{"compound": "hexagonal MoTe2(0001) with an orthorhombic BaI2(001) overlayer", "method": "r²SCAN+rVV10", "W_sep [J m-2]": 0.253, "smallest cross-interface atomic separation [Å]": 3.70, "potential step due to the interface dipole [eV]": 0.220}
{"compound": "bcc W(110) with an orthorhombic PdSi(111) overlayer", "method": "r²SCAN+rVV10", "W_sep [J m-2]": 4.57, "smallest cross-interface atomic separation [Å]": 2.53, "contact potential difference Φ(PdSi) − Φ(W) [eV]": -0.108}
{"compound": "hexagonal MgB2(10-11) with a hexagonal Dy(10-10) overlayer", "method": "r²SCAN+rVV10", "W_sep [J m-2]": 2.68, "smallest cross-interface atomic separation [Å]": 2.41, "contact potential difference Φ(Dy) − Φ(MgB2) [eV]": -0.128}
{"compound": "β-Ba2TiO4(001) with a monoclinic BiS2(10-1) overlayer", "method": "r²SCAN+rVV10", "W_sep [J m-2]": 0.725, "smallest cross-interface atomic separation [Å]": 2.14, "potential step due to the interface dipole [eV]": 2.45}
{"compound": "P42/nmc ZrO2(100) on P63mc MgTe(11-20), fit 2", "method": "r²SCAN+rVV10", "W_sep [J m-2]": 1.05, "smallest cross-interface atomic separation [Å]": 1.94, "potential step due to the interface dipole [eV]": -2.28}
{"compound": "hexagonal AlN(0001)A with a 1T'-MoTe2(001) overlayer", "method": "r²SCAN+rVV10", "remark": "this method failed a lab check: work of separation", "W_sep [J m-2]": 1.06}
{"compound": "tetragonal AlGaAs2(100) [zincblende (110)] with a bcc W(111) overlayer, fit 4", "method": "r²SCAN+rVV10", "remark": "this method failed a lab check: work of separation", "W_sep [J m-2]": 2.97}
{"compound": "chalcopyrite CuBS2(110) with a cubic ScPd3(100) overlayer", "method": "r²SCAN+rVV10", "remark": "this method failed a lab check: work of separation", "W_sep [J m-2]": 1.63}